DFT results

hexagonal Sn [No. 194] by GFN1-xTB (tight binding) => elastic stiffness constant C$_{44}$ 17.06 GPa, polycrystalline Poisson's ratio ν (Hill average) 0.353, empirically estimated Vickers hardness 2.859 GPa, longitudinal wave speed c$_{L}$ in a polycrystal 3.820 km/s, v$_{t}$ (polycrystal) 1.820 km/s, Debye temperature Θ$_{D}$ from the average sound velocity 187.2 K; vs expt.: Sn (I41/amd): Vickers hardness 7 kgf/mm² (microhardness), longitudinal speed of sound 3.3 km/s (isotropic), transverse speed of sound 1.67 km/s (298 K); Sn (beta (white tin), I41/amd): Poisson's ratio 0.33; Sn (metallic, I41/amd): Debye temperature 200 K